First-principles data

We ran LDA on polar orthorhombic (Pca21) Hf0.5Zr0.5O2 with Al on 3.12% of the cation sites, Gd on 3.12% of the cation sites and compensating vacancies on 1.56% of the O sites (stress-free, one quasi-random Hf15Zr15AlGdO63 cell, single domain, axis 1 the long one and 3 along the polarization as counted from fluorite) (remark: not checked against measurements) and found that its piezoelectric strain coefficient d<sub>33</sub> is -3.1 pm/V, its piezoelectric strain coefficient d<sub>31</sub> is -1.3 pm/V, its piezoelectric strain coefficient d<sub>32</sub> is -2.3 pm/V, its piezoelectric strain coefficient d<sub>15</sub> is -1.1 pm/V, its piezoelectric strain coefficient d<sub>24</sub> is 10.6 pm/V and its effective d33,f of a film clamped by its substrate, along c is -4.27 pm/V.
When a surface Hf atom (bonded to 6 O, and to N of the adsorbate; 1.5 Å below the adsorbate-free surface's top heavy atom; one of 2 alike) beside intact adsorbed Mo(NtBu)2(NMe2)2 on hydroxylated monoclinic HfO2(-111), with 2.3 terminal OH and 2.3 bridging OH per nm² (coverage 0.57 per nm²) is calculated with PBEsol ΔSCF on r2SCAN+rVV10 geometries (remark: its lab check passed, but had no case like this; its calibration, in a metal, may not carry over; less sure for a transition metal in a compound), the Hf 4f7/2 binding energy (referenced to the vacuum level of the adsorbate-free surface, calibrated to one measured line) is 20.91 eV.
When an H atom (neighbours In at 2.10 Å (which has 4 O), In at 2.16 Å (5 O), In at 2.26 Å (5 O); nearest O at 2.72 and 2.91 Å) at an O vacancy holding two H (charge +2; as one H on metal and a hydroxyl; the missing O was bonded to 4 In; nearest metals In at 2.2 Å, In at 2.2 Å, In at 2.2 Å, In at 2.7 Å and In at 3.8 Å) in amorphous In-Ga-O with In:Ga = 3:1 is calculated with HSE06 on r2SCAN geometries (remark: such values missed their lab check, which had only other elements; a learned potential made the glass), the ²H quadrupole coupling constant C_Q is -0.022 MHz and the asymmetry parameter η of the electric field gradient tensor is 0.82.
We ran HSE06 on r2SCAN geometries on an O atom (bonded to 4 Zn; 2.62 Å from the defect) at an O vacancy holding one H (charge -1; as H on metal; the missing O was bonded to 1 In and 2 Zn; nearest metals Zn at 1.6 Å, Zn at 1.8 Å, In at 1.8 Å, Zn at 2.8 Å and In at 2.9 Å) in amorphous indium gallium zinc oxide with an atomic ratio of In:Ga:Zn = 1:1:4 (remark: such values missed their lab check; a learned potential made the glass; metals trap two of the electrons, and in HSE06 such forms are almost never as stable as charge +1) and found that its ¹⁷O quadrupole coupling C_Q (eQV_zz/h) is 1.33 MHz.
When an In atom (bonded to 6 O; 3.96 Å from the defect) at an O vacancy holding one H (charge +1; as H on metal; the missing O was bonded to 3 Ga; nearest metals Ga at 1.9 Å, Ga at 2.3 Å, Ga at 2.7 Å, Ga at 2.9 Å and Ga at 2.9 Å) in amorphous In-Ga-O with In:Ga = 1:2 is calculated with LAK on r2SCAN geometries (remark: such values missed their lab check, which had only other elements; a learned potential made the glass), the ¹¹⁵In NQCC (C_Q) is 152 MHz.
When Co impurity in trigonal Al<sub>3</sub>Ni<sub>2</sub> [No. 164] (rich limits set by the pure elements or spontaneous vacancies, ignoring other compounds) is calculated with PBEsol on r2SCAN geometries (remark: the same calculation in r2SCAN missed its lab check; this route is in doubt), the activation energy for Al-vacancy-mediated diffusion at equilibrium under Ni-rich conditions, referenced to the most stable site is 3.59 eV and the activation energy for Al-vacancy-mediated diffusion at equilibrium under Al-rich conditions, referenced to the most stable site is 7.22 eV.
When the polar Pca2₁ phase of HfO<sub>2</sub> with 6.25 cat.% Y and compensating vacancies on 1.56% of O sites ((001) film at +2% biaxial strain, one quasi-random Hf30Y2O63 cell, uniform polarization reversal with the polar and spacer layers swapping roles) is calculated with PBEsol (remark: not checked against measurements; probably an upper bound), the ferroelectric switching energy barrier is 17.2 meV per formula unit.
When the band of the Si-O stretch of OH bonded to Hf and Si (one mode per cell) at the reacting site before the step O-HfCl3* + H2O → O-HfCl2(OH)* + HCl (earlier: HfCl4 binds at O-H and loses Cl as HCl) on α-cristobalite SiO<sub>2</sub>(101) surface with 4.9 single silanol groups per nm² (1.6 nm² cell) is calculated with rev-vdW-DF2 (remark: not checked against measurements; less sure, as it couples to atoms that were held), the IR intensity per cell with the field normal to the surface is 33 km/mol.
When O transfer from adsorbed CH<sub>3</sub>O to the Mo/Si-terminated tetragonal MoSi<sub>2</sub>(110) surface to give CH<sub>3</sub>* and O* is calculated with rev-vdW-DF2 (remark: not checked against measurements), the ΔE<sub>rxn</sub> (species adsorbed separately) is -0.79 eV.
We ran HSE06 on Cu substituting for Ga in zinc-blende GaP [No. 216] (charge 0, spin 1, about C3v symmetry, nucleus: Ga with 4 P at 2.34 to 2.37 Å, 3.9 Å from the atom with the most spin, mean of 3 alike) (remark: sensitive to the k-mesh; rough, as it's sensitive to the k-mesh; the isotropic part lacks core polarization) and found that its A<sub>iso</sub>(⁶⁹Ga) is -19.5 MHz and its ⁶⁹Ga anisotropic hyperfine parameter b (A∥ = a + 2b) is -0.46 MHz.
We ran DD-PBE0 on HSE06 geometries on Mg on Al's site next to Si on Al's site in θ-Al2O3 [C2/m] (charge -1, spin 1/2, on the Al site with 4 O at a mean 1.77 Å and the Al site with 6 O at a mean 1.93 Å, about C1 symmetry, nucleus: Al with 4 O at 1.77 to 1.82 Å, 2.56 Å from the atom with the most spin) (remark: this charge is never the stable one) and found that its ²⁷Al quadrupolar coupling constant is 5.45 MHz and its ∫(ρ↑ − ρ↓) dV over the atom's Voronoi cell is 0.162 electrons.
When gaseous AlH2(OEt) (name: ethoxodihydridoaluminium) is calculated with binary-encounter-Bethe (BEB) theory on G0W0 levels//ωB97X-D3(BJ) (remark: not checked against measurements), the total ionisation cross section σ<sub>ion</sub> for 100 eV electrons is 10.9 Å², the total ionisation cross section σ<sub>ion</sub> for 200 eV electrons is 8.62 Å², the total ionisation cross section σ<sub>ion</sub> for 500 eV electrons is 5.03 Å² and the total ionisation cross section σ<sub>ion</sub> for 1000 eV electrons is 3.04 Å².
When the reaction Si-C + HCl → Si-Cl + H-C of one molecule with one Si-C bond in amorphous Si<sub>42</sub>C<sub>10</sub>O<sub>64</sub> cell representing H-free SiOC with 9 at.% C (at one 1.88 Å bond picked for a low transition state, with the attacked Si bonded to 2 O and 2 C, and the leaving C to 4 Si at angles of 87°, 109° and 139° to the bond) is calculated with transition-state theory on r2SCAN+rVV10 (remark: not checked against measurements; the glass is a bond-switching model; rough, as the saddle's unstable mode wasn't resolved; no tunnelling or back reaction), the log10 prefactor (s⁻¹, incl. ZPE term, 25 °C) is 12.0, the log₁₀ k (k in s⁻¹, from the reactant complex, 400 °C) is -1.7, the common logarithm of the rate per bond in s⁻¹ at sorption equilibrium with 1 bar of gas at 400 °C is -5.3, the log10 prefactor (s⁻¹, incl. ZPE term, 400 °C) is 11.8, the log₁₀ k (k in s⁻¹, from the reactant complex, 900 °C) is 3.9 and the common logarithm of the rate per bond in s⁻¹ at sorption equilibrium with 1 bar of gas at 900 °C is -0.7.
When a C atom (in C4H13N2Si; bonded to 2 H, N and C; one of 2 alike) of the adsorbed product of the step N-SiH2(NEt2)* + NH2 → N-SiH(NH2)(NEt2)* + H (earlier: SiH2(NEt2)2 binds at N-H and loses NEt2 as HNEt2) on β-Si<sub>3</sub>N<sub>4</sub> (0001) facet functionalized with NH<sub>2</sub> at 6.0/nm² and NH at 6.0/nm² (coverage 0.67 per nm²) is calculated with r2SCAN ΔSCF on r2SCAN+rVV10 geometries (remark: not checked against measurements; the product may have lower forms), the core-level C 1s binding-energy shift relative to C bonded to 2 H, N and C in gaseous SiH2(NEt2)2 is -1.22 eV, the initial-state part of the C 1s shift (relative to C bonded to 2 H, N and C in gaseous SiH2(NEt2)2) is -0.35 eV and the final-state (screening) part of the C 1s shift (relative to C bonded to 2 H, N and C in gaseous SiH2(NEt2)2) is -0.87 eV.
When Ge on Si's site next to interstitial Cu in diamond cubic Si [Fd-3m] (net spin 0 μB at charge +1 and 1 μB at charge 0) is calculated with DD-r2SCAN (remark: such values missed their lab check), the vertical luminescence energy for conduction-band electron capture, initial defect charge +1 is 0.17 eV, the E<sub>opt</sub> (vertical), electron photoionization to the conduction band from charge 0 is 0.19 eV, the vertical luminescence energy for valence-band hole capture, initial defect charge 0 is 0.96 eV and the vertical optical ionization energy, hole to the valence band, initial charge state +1 is 0.98 eV.
We ran r2SCAN on interstitial O in cubic Y2O3 [Ia-3] (net spin 1 μB at charge -1 and 0 μB at charge -2) (remark: one charge is never the lowest (negative U); such barriers missed their lab check, and real ones can be far lower) and found that its classical activation energy for electron capture at charge -1, from the CC diagram is 0.64 eV.
We ran harmonic transition-state theory on r2SCAN+rVV10//rev-vdW-DF2 on the reaction Al(MeCp)Cl* → AlCl* + (MeCp)* on Al-terminated D023-ZrAl3(110) (remark: the same calculation in rev-vdW-DF2 missed its lab check on barriers) and found that its log₁₀ of the forward rate constant k<sub>f</sub> (s⁻¹) at 200 °C is 7.9, its log₁₀ of the forward rate constant k<sub>f</sub> (s⁻¹) at 300 °C is 8.7, its log₁₀ of the forward rate constant k<sub>f</sub> (s⁻¹) at 400 °C is 9.3 and its log10(k<sub>rev</sub>/s⁻¹) at 300 °C, per site at unit coverages is 9.7.
We ran r2SCAN ΔSCF on r2SCAN+rVV10 geometries on a surface Ru atom (bonded to O and 9 Ru, and to S of the adsorbate; 1.1 Å below the adsorbate-free surface's top heavy atom; one of 3 alike) beside adsorbed atomic S on (0001) face of ruthenium with 25% of its hcp hollows filled by oxygen in a 2×2 superstructure (coverage 0.99 per nm²) and found that its binding energy of the Ru 3d5/2 photoemission line (zero at the Fermi level, calibrated using one measured line) is 280.21 eV, its Ru 3d5/2 chemical shift referenced to the substrate's own Ru 3d5/2 line is 0.22 eV, its Ru 3d5/2 CLS in the initial-state approximation, relative to the substrate peak is 0.22 eV and its Ru 3d5/2 core-level shift from the substrate line (final-state part only) is 0.00 eV.
We ran RPBE ΔSCF on r2SCAN+rVV10 geometries on an O atom (bonded to Ru) of intact adsorbed RuO4 on adsorbate-free Al(111) (coverage 0.91 per nm²) (remark: its lab check passed, but had no case like this; at best metastable, as a reacted form is lower; a charge-transfer final state, so the main line may lie higher) and found that its binding energy of the O 1s photoemission line (zero at the Fermi level, calibrated using one measured line) is 529.79 eV.
When antisite C on the Si sublattice neighboring F substituting for C in 4H-SiC (on the hexagonal site of Si and the quasi-cubic site of C, net spin 1 μB at charge 0 and 0 μB at charge -1) is calculated with r2SCAN (remark: from an extrapolated curve; such barriers missed their lab check, and real ones can be far lower), the hole capture barrier E<sub>b</sub> (classical, CCD, initial charge state q = -1) is 1.01 eV.
When WBr5* on CH3-precovered Si-terminated t-WSi2(112) (4.8 CH3 per nm²) (cell cross-section 1.24 nm^2) is calculated with rev-vdW-DF2 (remark: this method missed its lab check on clean surfaces; the surface itself rearranges; the layer rearranges into a higher form than its reference, and a lower one may exist), the chemisorption or physisorption energy (negative if bound) is -0.76 eV and the ΔE<sub>ads</sub> relative to the clean surface (positive = weaker adsorption) is 2.66 eV.
We ran LAK on r2SCAN geometries on a Zn atom (bonded to 4 O; 3.51 Å from the defect) at an O vacancy holding two H (charge +2; as one H on metal and a hydroxyl; the missing O was bonded to 2 Ga and 2 Zn; nearest metals Ga at 1.7 Å, Ga at 2.3 Å, Zn at 2.4 Å, Zn at 2.5 Å and Ga at 3.5 Å) in amorphous Ga-Zn oxide (Ga:Zn = 2:1) (remark: such values missed their lab check; a learned potential made the glass) and found that its ⁶⁷Zn quadrupolar coupling constant C_Q is -12.2 MHz.
When the etch step (*Ge)(*Si)SiCl2 + HCl(g) → (*Ge)SiCl3 + *SiH (HCl breaking the Si-Si back bond; once the site has reacted with 1 HCl) on Si0.5Ge0.5(100)-(2×1), with one Cl on each dimer atom (1.22 nm² cell) is calculated with transition-state theory on RPBE//r2SCAN+rVV10 (remark: r2SCAN+rVV10 missed its lab check on barriers; includes the strain of a crowded layer; one random arrangement of the alloy; other bonds change too), the log10(r/s⁻¹) for barrier crossing per vacant site from the gas at 1 Torr and 25 °C is -33.5, the log10(r/s⁻¹) for barrier crossing per vacant site from the gas at 1 Torr and 250 °C is -18.0 and the log10(r/s⁻¹) for barrier crossing per vacant site from the gas at 1 Torr and 600 °C is -9.7.
We ran r2SCAN+rVV10 on the ligand transfer F* + AlCl(CH3)2 → CH3* + AlFCl(CH3), which hands CH3 to the added Al atom (originally bonded to 5 F; already with 1 CH3 in place of as many F) on α-AlF<sub>3</sub>(01-12) with a single AlF<sub>3</sub> ad-unit (1.92 nm² cell) (remark: this method missed its lab check on barriers; a higher saddle may lie on the way; a lower path may exist; the barrier may be largely the molecule's release from another site; the saddle covers only part of the step) and found that its forward activation barrier starting from the adsorbed reactant is 1.69 eV, its transition-state energy relative to the separated reactants is -0.57 eV, its reverse barrier from the adsorbed products is 1.97 eV and its overall activation barrier including product desorption (maximum energy increase from any state to a subsequent one) is 3.03 eV.
When Co substituting for Hf in ZrHfO<sub>4</sub> [No. 7] (polar orthorhombic phase, Hf and Zr in alternate (001) planes, charge +1, spin 1, about C1 symmetry, nucleus: Zr with 7 O at 2.08 to 2.29 Å, 3.63 Å from the atom with the most spin) is calculated with DD-PBE0 on HSE06 geometries (remark: not checked against measurements; a lower, rearranged state exists; the ground state is unsure), the C<sub>Q</sub>(⁹¹Zr) is 30.4 MHz.
When manganese substituted for nickel at the (111) twin boundary in MnP-structured NiSi (0.88 solute atoms per nm²) is calculated with r2SCAN (remark: not checked against measurements; the functionals disagree on the sign), the energy of segregation from the same kind of site in bulk NiSi to the most stable site (negative if bound) is -0.33 eV.
When SiH<sub>2</sub>I<sub>2</sub> adsorbed on Si-terminated MnP-structured RhSi(011) (b < a < c) precovered with 15.2 F nm⁻² (1.58 nm² cell) is calculated with optB88-vdW//rev-vdW-DF2 (remark: the same calculation in rev-vdW-DF2 missed its lab check on clean surfaces; the surface itself rearranges; the layer rearranges into a lower form than its reference; an adsorbed state may be short-lived; the layer has a lower arrangement that the search missed; may include a further rebuilding of the surface; the layer is metastable), the chemisorption or physisorption energy (negative if bound) is -0.58 eV.
We ran rev-vdW-DF2 on the reaction MoO2(acac)2* → MoO2(CH3C(O)CHC(CH2)O)(acac)* + H* on Mo(321) precovered with 7.8 H per nm² (1.67 nm² cell, acac: acetylacetonate) (remark: this method missed its lab check on clean surfaces' barriers; the barrier may be far too high, as the path may not begin at the reactant's lowest pose; the clean surface was searched harder than the layer; further bonds break past the saddle) and found that its ΔE<sub>TS</sub> relative to the clean surface (gas-phase reference for both) is 1.06 eV.
We ran ωB97M-V with measured sublimation enthalpies on the reaction Cu(hfac)(cod)(g) + Zn(C2H5)2(g) → Cu(s) + Zn(C2H5)(hfac)(g) + cod(g) + 1/2 C2H4(g) + 1/2 C2H6(g) (cod: 1,5-cyclooctadiene, hfac: hexafluoroacetylacetonate) (remark: this method missed its lab check) and found that its enthalpy of reaction at 298 K is -0.85 eV.
When diffusion of interstitial He in hexagonal AlTi<sub>2</sub>C [No. 194] is calculated with PBEsol on rescaled r2SCAN geometries (remark: not checked against measurements), the classical (001) in-plane migration barrier (no ZPE) is 0.32 eV and the diffusion barrier in the (001) plane with r2SCAN zero-point correction is 0.32 eV.
When the reaction Co(Me-amd)2* + O* → Co(Me-amd)* + CH3NC(CH3)(O)NCH3* on Co(0001) (Me-amd: N,N'-dimethylacetamidinate) is calculated with RPBE//rev-vdW-DF2 (remark: this method puts whole depositions too far uphill), the ΔE<sub>rxn</sub> (species adsorbed separately) is 0.88 eV.
When an N atom (bonded to 3 Si at 1.67 to 1.73 Å; 4.3 Å from the defect's centre; 3.7 Å into the amorphous Si3N4 from the other interface) at interstitial H (charge -1; 4.6 Å into the amorphous Si3N4 from the interface) in a stack of Si(001) with an overlayer of Si<sub>3</sub>N<sub>4</sub> is calculated with PBEsol ΔSCF on HSE06 geometries (remark: atoms' shifts narrowly missed their lab check; one small model of the interface), the nitrogen 1s binding energy minus its average over the interior of the amorphous Si<sub>3</sub>N<sub>4</sub> lacking the defect is -0.65 eV, the initial-state N 1s CLS vs. the mean line of the defect-free a-Si<sub>3</sub>N<sub>4</sub> interior is -0.76 eV and the N 1s final-state shift, referenced to the mean peak position in the interior of the pristine amorphous Si<sub>3</sub>N<sub>4</sub> is 0.11 eV.